Computed values

We ran GGA-PBEsol on orthorhombic Hf2ZrNbO8 in C222 and found that its formation energy per atom is -3.3 eV/atom.
When hexagonal Ta3SnO6 in P63/mcm is calculated with MACE-MPA-0 (machine-learned potential), the formation energy per atom is -2.2 eV/atom.
When cubic Mg4Cl5F3 in P-43m is calculated with r2SCAN meta-GGA, the formation energy per atom is -2.3 eV/atom.
We ran PBE+D3 on rhombohedral In3BP2As2 in R3m (remark: doubtful: it includes the strain energy of another functional's geometry) and found that its formation energy per atom is 0.0 eV/atom.